Simulation summary

r2SCAN+rVV10 on rev-vdW-DF2 geometries run on Bi adatom on a free-standing 1H-TaS2 monolayer containing a single top-layer S vacancy (remark: this method missed its lab check; noisy, as this method makes the sheet falsely magnetic) finished: binding strength at the deepest site, measured from the isolated atom (positive if bound) = 2.34 eV, penetration transition-state energy vs. free atom = 2.57 eV, lowest-energy-site energy with respect to an adatom on the pristine monolayer = -0.72 eV, energy of the penetration transition state referenced to the adatom on the pristine sheet = 4.19 eV
r2SCAN+rVV10 run on Ir adatom on free-standing graphene with a F-passivated six-atom pore (one ring missing), one F on each of the 6 rim atoms (remark: this method missed its lab check; a lower state that displaces an atom of the sheet isn't counted) finished: binding strength at the deepest site, measured from the isolated atom (positive if bound) = 1.91 eV, energy at the most stable site relative to bulk Ir = 5.68 eV, lowest-energy-site energy with respect to an adatom on the pristine monolayer = -0.72 eV
HSE06+rVV10 on r2SCAN+rVV10 geometries run on one lithium atom on a free-standing graphene sheet with a 21.8° tilt boundary of 5- and 7-membered carbon rings (remark: the same calculation in r2SCAN+rVV10 missed its lab check) finished: binding strength at the deepest site, measured from the isolated atom (positive if bound) = 1.87 eV, penetration transition-state energy vs. free atom = 1.56 eV, lowest-energy-site energy with respect to an adatom on the pristine monolayer = -0.54 eV, energy of the penetration transition state referenced to the adatom on the pristine sheet = 2.89 eV
HSE06+rVV10 on r2SCAN+rVV10 geometries run on one Cr atom on an unsupported 1H-MoS2 monolayer in which a single Mo is replaced with Nb (remark: the same calculation in r2SCAN+rVV10 missed its lab check) finished: binding strength at the deepest site, measured from the isolated atom (positive if bound) = 3.12 eV, penetration transition-state energy vs. free atom = 1.71 eV, lowest-energy-site energy with respect to an adatom on the pristine monolayer = -1.90 eV, energy of the penetration transition state referenced to the adatom on the pristine sheet = 2.92 eV
rev-vdW-DF2 on r2SCAN+rVV10 geometries run on single Ru atom on free-standing ML 1T-TiS2 with a top-bottom S vacancy pair at the shortest possible separation (remark: the same calculation in r2SCAN+rVV10 missed its lab check; includes a lasting relaxation of the sheet; the empty opening is metastable) finished: binding strength at the deepest site, measured from the isolated atom (positive if bound) = 5.77 eV, penetration transition-state energy vs. free atom = -5.02 eV, lowest-energy-site energy with respect to an adatom on the pristine monolayer = -0.36 eV, energy of the penetration transition state referenced to the adatom on the pristine sheet = 0.40 eV
RPBE on r2SCAN+rVV10 geometries run on W adatom on a free-standing 1H-MoS2 monolayer containing a single top-layer S vacancy (remark: the same calculation in r2SCAN+rVV10 missed its lab check; a lower state that displaces an atom of the sheet isn't counted) finished: binding strength at the deepest site, measured from the isolated atom (positive if bound) = 3.96 eV, lowest-energy-site energy with respect to an adatom on the pristine monolayer = -2.65 eV
RPBE on r2SCAN+rVV10 geometries run on one Li adatom on free-standing monolayer 1H-MoS2 with a 21.8° pentagon-heptagon tilt boundary containing Mo-Mo bonds (remark: the same calculation in r2SCAN+rVV10 missed its lab check) finished: binding strength at the deepest site, measured from the isolated atom (positive if bound) = 2.85 eV, penetration transition-state energy vs. free atom = -0.91 eV, lowest-energy-site energy with respect to an adatom on the pristine monolayer = -1.44 eV, energy of the penetration transition state referenced to the adatom on the pristine sheet = 0.50 eV
r2SCAN+rVV10 run on single Mo adatom on free-standing pristine graphene (remark: this method missed its lab check) finished: binding strength at the deepest site, measured from the isolated atom (positive if bound) = 0.30 eV, penetration transition-state energy vs. free atom = 7.02 eV, energy at the most stable site relative to bulk Mo = 5.70 eV, formation energy of the pass-through transition state, referenced to bulk Mo = 13.02 eV
HSE06+rVV10 on r2SCAN+rVV10 geometries run on single Rh adatom on suspended graphene with one C vacancy, biaxially stretched by 2% (remark: the same calculation in r2SCAN+rVV10 missed its lab check) finished: binding strength at the deepest site, measured from the isolated atom (positive if bound) = 8.53 eV, penetration transition-state energy vs. free atom = -5.57 eV, lowest-energy-site energy with respect to an adatom on the pristine monolayer = -7.05 eV, energy of the penetration transition state referenced to the adatom on the pristine sheet = -4.10 eV
rev-vdW-DF2 on r2SCAN+rVV10 geometries run on single Ta atom on free-standing ML 1T-TiS2 with a top-bottom S vacancy pair at the shortest possible separation (remark: the same calculation in r2SCAN+rVV10 missed its lab check; includes a lasting relaxation of the sheet; the empty opening is metastable; a lower state that displaces an atom of the sheet isn't counted) finished: binding strength at the deepest site, measured from the isolated atom (positive if bound) = 7.09 eV, lowest-energy-site energy with respect to an adatom on the pristine monolayer = -0.35 eV
HSE06+rVV10 on r2SCAN+rVV10 geometries run on Rh (single atom) / free-standing pristine 1L GaS (remark: the same calculation in r2SCAN+rVV10 missed its lab check) finished: binding strength at the deepest site, measured from the isolated atom (positive if bound) = 4.53 eV
r2SCAN+rVV10 run on Ru adatom on free-standing 1H-phase MoS2 monolayer with three missing S columns about a single ring (remark: this method missed its lab check) finished: binding strength at the deepest site, measured from the isolated atom (positive if bound) = 6.00 eV, penetration transition-state energy vs. free atom = -4.86 eV, energy at the most stable site relative to bulk Ru = 0.67 eV, formation energy of the pass-through transition state, referenced to bulk Ru = 1.81 eV, lowest-energy-site energy with respect to an adatom on the pristine monolayer = -3.15 eV, energy of the penetration transition state referenced to the adatom on the pristine sheet = -2.01 eV
RPBE on r2SCAN+rVV10 geometries run on Mo single atom + V_S(top) in free-standing GaS monolayer (remark: the same calculation in r2SCAN+rVV10 missed its lab check) finished: binding strength at the deepest site, measured from the isolated atom (positive if bound) = 4.16 eV, penetration transition-state energy vs. free atom = -0.16 eV, lowest-energy-site energy with respect to an adatom on the pristine monolayer = -3.94 eV, energy of the penetration transition state referenced to the adatom on the pristine sheet = 0.05 eV
RPBE on rescaled r2SCAN geometries run on Cu (Fm-3m), interstitial H paired with Ru substituting for Cu, supercell of 108 sites, pair distance 4.01 Å, 1 shared host neighbour, H with 6 neighbouring Cu (remark: not checked against measurements) finished: binding energy E_b (positive values indicate an attractive interaction) = 0.052 eV
HSE06+rVV10 on r2SCAN+rVV10 geometries run on one Pt atom on free-standing monolayer h-BN with a single B vacancy whose 3 rim atoms are replaced by O (remark: the same calculation in r2SCAN+rVV10 missed its lab check) finished: binding strength at the deepest site, measured from the isolated atom (positive if bound) = 1.60 eV, penetration transition-state energy vs. free atom = 0.65 eV, lowest-energy-site energy with respect to an adatom on the pristine monolayer = -0.05 eV, energy of the penetration transition state referenced to the adatom on the pristine sheet = 2.20 eV
HSE06+rVV10 on r2SCAN+rVV10 geometries run on lone gallium atom on a free-standing one-layer 1H-WS2 membrane with one vacant S column (two S atoms missing) (remark: the same calculation in r2SCAN+rVV10 missed its lab check) finished: binding strength at the deepest site, measured from the isolated atom (positive if bound) = 2.38 eV, penetration transition-state energy vs. free atom = 1.13 eV, lowest-energy-site energy with respect to an adatom on the pristine monolayer = -1.38 eV, energy of the penetration transition state referenced to the adatom on the pristine sheet = 2.13 eV
r2SCAN+rVV10 run on lone Mn atom on a substrate-free h-BN monolayer with a four-atom hole left by taking out one N and its three nearest neighbours (remark: this method missed its lab check) finished: binding strength at the deepest site, measured from the isolated atom (positive if bound) = 8.15 eV, energy at the most stable site relative to bulk Mn = -4.70 eV, lowest-energy-site energy with respect to an adatom on the pristine monolayer = -7.99 eV
r2SCAN+rVV10 run on one Sr atom on suspended graphene bearing a triple-vacancy defect (remark: this method missed its lab check) finished: binding strength at the deepest site, measured from the isolated atom (positive if bound) = 4.64 eV, energy at the most stable site relative to bulk Sr = -2.66 eV, lowest-energy-site energy with respect to an adatom on the pristine monolayer = -3.38 eV
r2SCAN+rVV10 run on Bi adatom on free-standing graphene with a F-passivated six-atom pore (one ring missing), one F on each of the 6 rim atoms (remark: this method missed its lab check; a lower state that displaces an atom of the sheet isn't counted; a site away from the opening is lower) finished: binding strength at the deepest site, measured from the isolated atom (positive if bound) = 0.12 eV, energy at the most stable site relative to bulk Bi = 2.43 eV, lowest-energy-site energy with respect to an adatom on the pristine monolayer = 0.06 eV
HSE06+rVV10 on r2SCAN+rVV10 geometries run on one silver atom on a free-standing graphene sheet with a 21.8° tilt boundary of 5- and 7-membered carbon rings (remark: the same calculation in r2SCAN+rVV10 missed its lab check) finished: binding strength at the deepest site, measured from the isolated atom (positive if bound) = 0.23 eV, penetration transition-state energy vs. free atom = 8.26 eV, lowest-energy-site energy with respect to an adatom on the pristine monolayer = -0.05 eV, energy of the penetration transition state referenced to the adatom on the pristine sheet = 8.44 eV
RPBE on r2SCAN+rVV10 geometries run on one Ru atom on free-standing monolayer 1T-PtSe2 with two Se vacancies, one in each face and as close as they can be (remark: the same calculation in r2SCAN+rVV10 missed its lab check; a lower state that displaces an atom of the sheet isn't counted) finished: binding strength at the deepest site, measured from the isolated atom (positive if bound) = 4.00 eV, lowest-energy-site energy with respect to an adatom on the pristine monolayer = -1.41 eV
HSE06+rVV10 on r2SCAN+rVV10 geometries run on one Ni adatom on free-standing monolayer 1H-MoS2 with a 21.8° pentagon-heptagon tilt boundary containing Mo-Mo bonds (remark: the same calculation in r2SCAN+rVV10 missed its lab check) finished: binding strength at the deepest site, measured from the isolated atom (positive if bound) = 4.07 eV, penetration transition-state energy vs. free atom = -3.26 eV, lowest-energy-site energy with respect to an adatom on the pristine monolayer = -1.77 eV, energy of the penetration transition state referenced to the adatom on the pristine sheet = -0.95 eV
RPBE on r2SCAN+rVV10 geometries run on lone sodium (Na) atom on free-standing monolayer hexagonal BN with a single B vacancy whose 3 surrounding atoms are O-substituted (remark: the same calculation in r2SCAN+rVV10 missed its lab check) finished: binding strength at the deepest site, measured from the isolated atom (positive if bound) = 0.06 eV, penetration transition-state energy vs. free atom = 3.33 eV, lowest-energy-site energy with respect to an adatom on the pristine monolayer = -0.09 eV, energy of the penetration transition state referenced to the adatom on the pristine sheet = 3.31 eV
r2SCAN+rVV10 run on one Ni atom on free-standing pristine monolayer 1H-MoTe2 (remark: this method missed its lab check) finished: binding strength at the deepest site, measured from the isolated atom (positive if bound) = 3.95 eV, penetration transition-state energy vs. free atom = -3.62 eV, energy at the most stable site relative to bulk Ni = 0.90 eV, formation energy of the pass-through transition state, referenced to bulk Ni = 1.23 eV
rev-vdW-DF2 on r2SCAN+rVV10 geometries run on Sb adatom on free-standing O-doped 1H-WS2 monolayer (one upper-face S replaced by O) (remark: the same calculation in r2SCAN+rVV10 missed its lab check) finished: binding strength at the deepest site, measured from the isolated atom (positive if bound) = 0.39 eV, penetration transition-state energy vs. free atom = 6.74 eV, lowest-energy-site energy with respect to an adatom on the pristine monolayer = -0.10 eV, energy of the penetration transition state referenced to the adatom on the pristine sheet = 7.03 eV
rev-vdW-DF2 on r2SCAN+rVV10 geometries run on one Sn atom on substrate-free graphene with a hexagonal six-atom vacancy whose 6 undercoordinated edge atoms are exchanged for O (remark: the same calculation in r2SCAN+rVV10 missed its lab check) finished: binding strength at the deepest site, measured from the isolated atom (positive if bound) = 0.70 eV, lowest-energy-site energy with respect to an adatom on the pristine monolayer = -0.23 eV
r2SCAN+rVV10 run on one K atom on an unsupported 1H-MoS2 monolayer in which a single Mo is replaced with Nb (remark: this method missed its lab check) finished: binding strength at the deepest site, measured from the isolated atom (positive if bound) = 3.78 eV, penetration transition-state energy vs. free atom = 8.19 eV, energy at the most stable site relative to bulk K = -2.86 eV, formation energy of the pass-through transition state, referenced to bulk K = 9.11 eV, lowest-energy-site energy with respect to an adatom on the pristine monolayer = -1.85 eV, energy of the penetration transition state referenced to the adatom on the pristine sheet = 10.12 eV
RPBE-D3(0) on r2SCAN+rVV10 geometries run on single Br atom on freestanding graphene with one N-substituted nanopore (six-carbon ring removed, all 6 rim C atoms replaced) (remark: barely checked against measurements) finished: E_bind at the global-minimum site (free-atom reference, bound states positive) = 0.49 eV, energy relative to ½ Br2 (at its deepest site) = 0.63 eV
HSE06+rVV10 on r2SCAN+rVV10 geometries run on Ir adatom on free-standing 1H-WS2 monolayer with a WS_3 vacancy cut from the upper face, one W removed with three of its S neighbours (remark: the same calculation in r2SCAN+rVV10 missed its lab check) finished: binding strength at the deepest site, measured from the isolated atom (positive if bound) = 8.16 eV, lowest-energy-site energy with respect to an adatom on the pristine monolayer = -5.47 eV
r2SCAN+rVV10 run on one Mo atom on free-standing monolayer 1H-MoS2 with one S vacancy in the upper face, at 2% biaxial tension (remark: this method missed its lab check) finished: binding strength at the deepest site, measured from the isolated atom (positive if bound) = 3.85 eV, energy at the most stable site relative to bulk Mo = 2.15 eV, lowest-energy-site energy with respect to an adatom on the pristine monolayer = -2.43 eV
HSE06+rVV10 on r2SCAN+rVV10 geometries run on one Sb atom on free-standing pristine monolayer 1T-TiS2 (remark: the same calculation in r2SCAN+rVV10 missed its lab check) finished: binding strength at the deepest site, measured from the isolated atom (positive if bound) = 1.28 eV, penetration transition-state energy vs. free atom = 1.79 eV
RPBE on rescaled r2SCAN geometries run on CuAl2 (I4/mcm), interstitial H paired with Ti substituting for Al, θ phase structure, 96-site supercell, 1.87 Å apart, sharing 2 host neighbours, H beside 2 Al (remark: not checked against measurements; the interaction reaches far, so further shells and periodic images may matter) finished: binding energy E_b (positive values indicate an attractive interaction) = 0.111 eV